First-principles data

| Crystal | Space group | Case | Functional | Remark | Result |
|---|---|---|---|---|---|
| cubic gallium arsenide (GaAs) | F-43m | Si replacing Ga at the As-core Frank partial of vacancy type, partial with b = 1/3⟨111⟩ bounding a (111) stacking fault, ξ ∥ ⟨110⟩, lowest-energy core of those found, 1 defect per 16.0 Å of line length | r2SCAN meta-GGA | - | nearest-neighbor distance of Si in bulk, q = +1 2.40 Å; Löwdin charge of Si in the bulk, charge state +1 0.38 e |
| cubic gallium phosphide (GaP) | F-43m | Si_Ga at the Ga core of the Lomer edge dislocation, Burgers vector 1/2⟨110⟩, line along ⟨110⟩, glide plane (001), core structure: 5/7 ring, one defect per 15.4 Å of line | r2SCAN meta-GGA | the crystal between the cell's cores is strongly sheared | d_NN(Si) at the dislocation core, q = +1 2.20 Å; Löwdin charge on Si at the dislocation core in charge state +1 0.48 e; core-centre distance of the minimum-energy site, charge +1 4.4 Å; excess Voronoi cell volume in the defect-free core at its preferred segregation site (charge state +1) -10.6 % |
| cubic indium phosphide (InP) | F-43m | silicon on the indium sublattice at the In core of an undissociated 60° perfect dislocation, Burgers vector 1/2⟨110⟩, line along ⟨110⟩, glide plane (111), core structure: glide set, with a 5/7 ring and a single period, one defect per 16.7 Å of line | r2SCAN meta-GGA | - | d_NN(Si) at the dislocation core, q = +1 2.26 Å; Löwdin charge on Si at the dislocation core in charge state +1 0.49 e; core-centre distance of the minimum-energy site, charge +1 4.7 Å; excess Voronoi cell volume in the defect-free core at its preferred segregation site (charge state +1) -5.2 % |